{"compound": "Cu2CdSiSe2Te2", "space_group": "Fmm2, No. 42", "method": "TM", "remark": "doubtful: it includes the strain energy of another functional's geometry", "E_f [eV per atom]": -0.2}
{"compound": "Hf2CrNi", "space_group": "P4/mmm", "method": "r²SCAN+rVV10", "remark": "doubtful: it includes the strain energy of another functional's geometry", "E_f [eV per atom]": -0.1}
{"compound": "ScPt5Sb", "space_group": "P4/mmm, No. 123", "method": "PBEsol+SOC", "E_f [eV per atom]": -0.7}
{"compound": "CSe2", "space_group": "P42/mnm", "method": "SCAN+rVV10", "remark": "doubtful: it relaxed to a cell whose proportions differ from the given one's by over 8%", "E_f [eV per atom]": 0.7}
{"compound": "TaCr4Al3", "space_group": "P4/mmm", "method": "HSE06 hybrid DFT", "E_f [eV per atom]": 0.0}
{"compound": "Zr3PdSi3", "space_group": "C2/m, No. 12", "method": "MACE-MPA-0 (machine-learned potential)", "E_f [eV per atom]": -0.9}
{"compound": "Ba2PdF6", "space_group": "I4/mmm", "method": "r2SCAN meta-GGA", "remark": "doubtful: a missing or small moment may come from starting with too little spin, or none", "E_f [eV per atom]": -3.2}
{"compound": "Ti2Te3", "space_group": "R-3, No. 148", "method": "MS-B86bl", "remark": "doubtful: it includes the strain energy of another functional's geometry", "E_f [eV per atom]": -0.7}
{"compound": "NaAs3O4Br2", "space_group": "Amm2", "method": "MACE-MPA-0 (machine-learned potential)", "E_f [eV per atom]": -1.2}
{"compound": "SnGe8C7", "space_group": "P3m1", "method": "rev-vdW-DF2", "E_f [eV per atom]": 0.7}
{"compound": "Ru2V2CN3", "space_group": "Cmmm", "method": "PET-OMat-S (machine-learned potential)", "E_f [eV per atom]": 0.0}
{"compound": "Hf5MnRh4", "space_group": "P4/mmm, No. 123", "method": "r²SCAN+rVV10", "E_f [eV per atom]": -0.7}
{"compound": "ordered Hf0.5Ti1.5Ge", "space_group": "P-3m1, No. 164", "method": "MS-B86bl", "E_f [eV per atom]": -0.5}
{"compound": "Ta3Ru4Zn", "space_group": "R-3m, No. 166", "method": "r2SCAN meta-GGA", "E_f [eV per atom]": -0.5}
{"compound": "VTi2S2Se4", "space_group": "P3m1, No. 156", "method": "r²SCAN+D3(BJ)", "E_f [eV per atom]": -1.1}
{"compound": "Pd8SbP2", "space_group": "C2/m, No. 12", "method": "BEEF-vdW", "remark": "doubtful: it includes the strain energy of another functional's geometry", "E_f [eV per atom]": -0.4}
{"compound": "Sr3In2SnGe", "space_group": "Imm2", "method": "r2SCAN meta-GGA", "E_f [eV per atom]": -0.7}
{"compound": "Ag3GaTe4", "space_group": "I-42m, No. 121", "method": "r²SCAN+D3(BJ)-ATM", "E_f [eV per atom]": -0.1}
{"compound": "LaLuP2", "space_group": "R-3m, No. 166", "method": "r2SCAN meta-GGA", "E_f [eV per atom]": -1.8}
{"compound": "Zn4P", "space_group": "Pm-3m, No. 221", "method": "r2SCAN meta-GGA", "E_f [eV per atom]": 0.5}
{"compound": "ordered Cd0.125Hg0.125Zn0.75Te", "space_group": "Cm, No. 8", "method": "r2SCAN meta-GGA", "E_f [eV per atom]": -0.5}
{"compound": "ordered NiGe0.4Si0.6", "space_group": "P2/m, No. 10", "method": "MACE-MPA-0 (machine-learned potential)", "E_f [eV per atom]": -0.2}
{"compound": "CdSe", "space_group": "Fm-3m", "method": "MACE-MPA-0 (machine-learned potential)", "remark": "doubtful: it includes the strain energy of another functional's geometry", "E_f [eV per atom]": -0.5, "experiment": "CdSe (P63mc): formation enthalpy -32.6 kcal/mol (300 K)"}
{"compound": "Co2Ag2CuRu", "space_group": "C2/m", "method": "DFT (PBEsol)", "E_f [eV per atom]": 0.4}